First-principles data

According to GW (G₀W₀@PBE), Hf3ZrO8 [P-4m2, tetragonal] (-1% equibiaxial strain in (110)) has a calculated band gap of 6.0 eV.
According to N12, Sr2Pt4AgBi3 [P-4m2] has an enthalpy of formation of -0.4 eV per atom.
According to GGA-PBEsol, Hf3TiO8 [R-3m, rhombohedral] has an enthalpy of formation of -3.4 eV per atom.
According to GGA-PBEsol, RuCu2Pt2Pd4 [Imm2] has a density ρ of 13.79 g/cm3, an average nearest-neighbour interatomic distance of 2.643 angstrom, a lattice parameter a of 3.830 angstrom, a b-axis lattice constant of 8.113 angstrom, a c lattice constant of 8.090 angstrom and an average of the 12 shortest interatomic distances from the Ru site of 2.677 angstrom.
At the r²SCAN level, Ca2SiO4 (dicalcium silicate) [I4/mmm, tetragonal] (under an applied pressure of 16 GPa) shows a second-order elastic constant C33 of 446.2 GPa, a second-order elastic constant C44 of 115.8 GPa, an isotropic Poisson ratio (VRH) of 0.267, a speed of sound (longitudinal, polycrystalline) of 10.11 km/s, a polycrystalline transverse sound velocity of 5.700 km/s and an elastic-constant Debye temperature TD of 880.9 K.
At the SevenNet-0 (machine-learned potential) level, Ag8CuIn3 [P3m1] shows an enthalpy of formation of 0.1 eV per atom.
At the PBEsol+DMFT level, Ni8Bi2P [Immm, orthorhombic] shows a largest long-lived d-shell local moment in the paramagnetic state of 0.156 Bohr magnetons, a maximum instantaneous local moment of a d shell of 0.985 Bohr magnetons and a quasiparticle mass enhancement of 1.518.
At the LDA level, Ni2Pd2Sn3 [Amm2] (on the lattice of Ni2Cu2Sn3) shows a DOS near EF (about ±0.2 eV) of 0.524 states/eV per atom.
At the MACE-MPA-0 (machine-learned potential) level, YNiAg [Pmma, orthorhombic] (remark: without LO-TO splitting) shows a highest phonon wavenumber at q = 0 (without LO–TO splitting) of 193 cm⁻¹.
According to SevenNet-0 (machine-learned potential), PdPt2Sb2 [R-3m, rhombohedral] (+1% [11-20] uniaxial strain) has a V/N of 20 Å³ per atom.
At the r²SCAN level, Mn2Co21B6 [Fm-3m, cubic] (+1.5% equibiaxial strain in (001)) shows a DOS near EF (about ±0.4 eV) of 0.911 states/eV per atom, an electron spin polarization in an energy window around EF of -54.32 % and a largest local spin magnetic moment μ_spin of 3.587 Bohr magnetons.
According to HSE, Hf2Pt2Se7Te [P3m1] (remark: doubtful: so small a gap may close between the k-points) has a calculated band gap of 0.1 eV.